| compound | symmetry | system | method | remark | transverse orbital magnetoresistance Δρ/ρ (averaged over three axes, with field times mean free path at 100 T nm) [%] | transverse orbital magnetoresistance Δρ/ρ (averaged over three axes, with field times mean free path at 1000 T nm) [%] | longitudinal orbital magnetoresistance Δρ/ρ (averaged over three axes, with field times mean free path at 100 T nm) [%] | longitudinal orbital magnetoresistance Δρ/ρ (averaged over three axes, with field times mean free path at 1000 T nm) [%] |
|---|---|---|---|---|---|---|---|---|
| Nb5Sb4 | I4/m | r2SCAN structure | PBEsol + Boltzmann transport with a constant mean free path | not checked against measurements | 3.3 | 92 | 2.7 | 58 |
| Co2Si-type dinickel germanide | - | r2SCAN structure, axes b < a < c | PBEsol + Boltzmann transport with a constant mean free path | not checked against measurements | 1.2 | 26 | 0.77 | 16 |
| Zr5Sb3As | P6_3/mcm | r2SCAN structure | r2SCAN+SOC + Boltzmann transport with a constant mean free path | not checked against measurements | 4.3 | 96 | 2.1 | 29 |
| Pt8In2As | P4/mmm | r2SCAN structure | r2SCAN + Boltzmann transport with a constant mean free path | not checked against measurements | 3.0 | 66 | 1.4 | 19 |
| Zr5Sn3P | P63/mcm | r2SCAN structure | LAK + Boltzmann transport with a constant mean free path | not checked against measurements | 4.6 | 94 | 2.2 | 28 |
| LaAg2In | Fm-3m | r2SCAN structure | LAK + Boltzmann transport with a constant mean free path | not checked against measurements; the lattice has imaginary phonons at 295 K in one or more functionals | 2.0 | 70 | 0.89 | 16 |
| LaPd2Ga | Pnma | r2SCAN structure, axes c < b < a | r2SCAN + Boltzmann transport with a constant mean free path | not checked against measurements | 3.0 | 74 | 1.2 | 25 |
| CaAu5 | F-43m | r2SCAN structure | LAK + Boltzmann transport with a constant mean free path | not checked against measurements | 1.9 | 45 | 1.4 | 30 |
| B2 RhGa | - | r2SCAN structure | LAK + Boltzmann transport with a constant mean free path | not checked against measurements | 0.48 | 23 | 0.049 | 1.2 |
| MgOs3B4 | Cmcm | r2SCAN structure, axes a < c < b | r2SCAN+SOC + Boltzmann transport with a constant mean free path | not checked against measurements | 1.0 | 39 | 0.25 | 7.2 |
| A15 Mo3Pt | Pm-3n | r2SCAN structure | HSE06 + Boltzmann transport with a constant mean free path | not checked against measurements; the lattice has imaginary phonons at 295 K in one or more functionals | 4.1 | 68 | 1.4 | 17 |
| Ni3InN | Pm-3m | r2SCAN structure | LAK + Boltzmann transport with a constant mean free path | not checked against measurements | 0.90 | 55 | 0.38 | 6.2 |
| B2 ZrOs | - | r2SCAN structure | LAK + Boltzmann transport with a constant mean free path | not checked against measurements | 1.2 | 51 | 0.18 | 2.3 |
| Ti2Rh | I4/mmm | r2SCAN structure | r2SCAN+SOC + Boltzmann transport with a constant mean free path | not checked against measurements | 0.44 | 19 | 0.22 | 11 |
| HfBi2 | Pnnm | r2SCAN structure, axes c < a < b | r2SCAN + Boltzmann transport with a constant mean free path | not checked against measurements; without dispersion, so weakly bound layers or chains may lie too far apart | 5.6 | 130 | 1.5 | 13 |
| Rb5Cd2Tl11 | Amm2 | r2SCAN structure, axes a < c < b | LAK + Boltzmann transport with a constant mean free path | not checked against measurements | 5.4 | 130 | 3.8 | 36 |
| Zr2SbP | P63/mmc | r2SCAN structure | HSE06 + Boltzmann transport with a constant mean free path | not checked against measurements | 4.7 | 120 | 2.8 | 34 |
| L21 Pd2ScAl | - | r2SCAN structure | r2SCAN+SOC + Boltzmann transport with a constant mean free path | not checked against measurements; the lattice has imaginary phonons at 295 K in one or more functionals | 0.72 | 25 | 0.26 | 7.3 |
| 1T'-tantalum(IV) telluride | - | r2SCAN structure, axes b < c < a | r2SCAN + Boltzmann transport with a constant mean free path | not checked against measurements; without dispersion, so weakly bound layers or chains may lie too far apart | 3.4 | 68 | 2.3 | 34 |
| Zr5GeSb3 | P63/mcm | r2SCAN structure | r2SCAN + Boltzmann transport with a constant mean free path | not checked against measurements | 4.8 | 92 | 2.6 | 36 |
| YCuPb | P6_3mc | r2SCAN structure | r2SCAN + Boltzmann transport with a constant mean free path | not checked against measurements | 1.2 | 80 | 0.20 | 6.6 |
| gamma-molybdenum monocarbide | - | r2SCAN structure | LAK + Boltzmann transport with a constant mean free path | not checked against measurements | 0.39 | 26 | 0.020 | 0.62 |
| BaRu2Ge2 | Fddd | r2SCAN structure, axes a < b < c | LAK + Boltzmann transport with a constant mean free path | not checked against measurements | 2.9 | 82 | 1.6 | 36 |
| YNi3Ga2 | P6/mmm | r2SCAN structure | LAK + Boltzmann transport with a constant mean free path | not checked against measurements | 3.0 | 86 | 1.5 | 31 |
| Nb3Te4 | P6_3/m | r2SCAN structure | r2SCAN+SOC + Boltzmann transport with a constant mean free path | not checked against measurements; without dispersion, so weakly bound layers or chains may lie too far apart | 1.3 | 57 | 0.57 | 16 |
| ScNiGa2 | Cmcm | r2SCAN structure, axes a < c < b | PBEsol + Boltzmann transport with a constant mean free path | not checked against measurements | 1.1 | 25 | 0.35 | 8.5 |
| LaI2 | I4/mmm | r2SCAN structure | PBEsol + Boltzmann transport with a constant mean free path | not checked against measurements; without dispersion, so weakly bound layers or chains may lie too far apart | 0.29 | 18 | 0.30 | 17 |
| cubic Laves phase ScIr2 | - | r2SCAN structure | PBEsol + Boltzmann transport with a constant mean free path | not checked against measurements; the lattice has imaginary phonons at 295 K in one or more functionals | 4.6 | 94 | 1.4 | 17 |
| RbAgF3 | I4/mcm | r2SCAN structure | HSE06 + Boltzmann transport with a constant mean free path | not checked against measurements | 1.0 | 38 | 0.52 | 11 |
| α′-Ag3In | Pm-3m | r2SCAN structure | LAK + Boltzmann transport with a constant mean free path | not checked against measurements | 1.6 | 38 | 1.2 | 26 |
| La5B2N6 | C2/m | r2SCAN structure, axes b < c < a | r2SCAN + Boltzmann transport with a constant mean free path | not checked against measurements | 0.39 | 29 | 0.053 | 3.3 |
| YCd3 | Cmcm | r2SCAN structure, axes c < a < b | PBEsol + Boltzmann transport with a constant mean free path | not checked against measurements | 2.1 | 57 | 0.96 | 18 |